Calculated properties

With r²SCAN and HSE06, we obtain for SrCaCuO₃ [Imm2, #44] a centre of the most intense infrared absorption band of 399 cm-1, a maximum IR mode intensity of 579 km/mol, a total IR intensity of 3425 km/mol and a frequency of the highest polar LO mode of 660 cm-1.

Calculations on Ba2LuNbO6 [Fm-3m] with r2SCAN meta-GGA yield a centre of the most intense infrared absorption band of 521 cm-1, a maximum IR mode intensity of 4607 km/mol, a total IR intensity of 12821 km/mol and a frequency of the highest polar LO mode of 698 cm-1.

Calculations on CaTi₂F₁₀ [C2, #5] with r2SCAN meta-GGA yield a centre of the most intense infrared absorption band of 596 cm-1, a maximum IR mode intensity of 1187 km/mol, a total IR intensity of 5953 km/mol and a frequency of the highest polar LO mode of 797 cm-1.

Calculations on SrSO3 [P21/m] with r2SCAN meta-GGA yield a centre of the most intense infrared absorption band of 907 cm-1, a maximum IR mode intensity of 796 km/mol, a total IR intensity of 2503 km/mol and a frequency of the highest polar LO mode of 1028 cm-1.

Calculations on C14 CrBe₂ with r²SCAN and HSE06 yield a centre of the most intense infrared absorption band of 389 cm-1, a maximum IR mode intensity of 217 km/mol, a total IR intensity of 525 km/mol and a frequency of the highest polar LO mode of 698 cm-1.

Calculations on BaCuO₂(O₂) [P1̄, #2] with r²SCAN and HSE06 yield a centre of the most intense infrared absorption band of 670 cm-1, a maximum IR mode intensity of 557 km/mol, a total IR intensity of 1797 km/mol and a frequency of the highest polar LO mode of 1157 cm-1.

Calculations on AgBi(SeO₄)₂ [I4̄, #82] with r2SCAN meta-GGA yield a centre of the most intense infrared absorption band of 796 cm-1, a maximum IR mode intensity of 2050 km/mol, a total IR intensity of 8632 km/mol and a frequency of the highest polar LO mode of 880 cm-1.

With r²SCAN+U and HSE06, we obtain for Ca₂CoTaO₆ [P2₁/m, #11] a centre of the most intense infrared absorption band of 165 cm-1, a maximum IR mode intensity of 1770 km/mol, a total IR intensity of 13232 km/mol and a frequency of the highest polar LO mode of 769 cm-1.

With r²SCAN+rVV10 and r²SCAN, we obtain for LiUO2(PO4)·4H2O [P4/n] a centre of the most intense infrared absorption band of 3415 cm-1, a maximum IR mode intensity of 5263 km/mol, a total IR intensity of 17975 km/mol and a frequency of the highest polar LO mode of 3547 cm-1.

Calculations on Ca₄OCl₆ [P6₃mc, #186] with r2SCAN meta-GGA yield a centre of the most intense infrared absorption band of 412 cm-1, a maximum IR mode intensity of 916 km/mol, a total IR intensity of 3543 km/mol and a frequency of the highest polar LO mode of 476 cm-1.

With r2SCAN meta-GGA, we obtain for Sr3Ga3Ge2NbO14 [P321] a centre of the most intense infrared absorption band of 620 cm-1, a maximum IR mode intensity of 1921 km/mol, a total IR intensity of 16449 km/mol and a frequency of the highest polar LO mode of 832 cm-1.

Calculations on Ga₂Se₃ [I4₁md, #109] with r²SCAN+rVV10 and r²SCAN yield a centre of the most intense infrared absorption band of 214 cm-1, a maximum IR mode intensity of 271 km/mol, a total IR intensity of 864 km/mol and a frequency of the highest polar LO mode of 315 cm-1.

With r²SCAN+U, we obtain for Mg₂NiO₄ [Imma, #74] a centre of the most intense infrared absorption band of 471 cm-1, a maximum IR mode intensity of 1028 km/mol, a total IR intensity of 3862 km/mol and a frequency of the highest polar LO mode of 758 cm-1.

Calculations on ZnSc₂GeO₆ [R3, #146] with r2SCAN meta-GGA yield a centre of the most intense infrared absorption band of 446 cm-1, a maximum IR mode intensity of 2450 km/mol, a total IR intensity of 9410 km/mol and a frequency of the highest polar LO mode of 725 cm-1.

Calculations on Lu₆Ge₄O₁₇ [P2/c, #13] with r2SCAN meta-GGA yield a centre of the most intense infrared absorption band of 741 cm-1, a maximum IR mode intensity of 1678 km/mol, a total IR intensity of 18363 km/mol and a frequency of the highest polar LO mode of 893 cm-1.

Calculations on Mg₂SiO₄ [Cmc2₁, #36] with r2SCAN meta-GGA yield a centre of the most intense infrared absorption band of 364 cm-1, a maximum IR mode intensity of 1546 km/mol, a total IR intensity of 5365 km/mol and a frequency of the highest polar LO mode of 931 cm-1.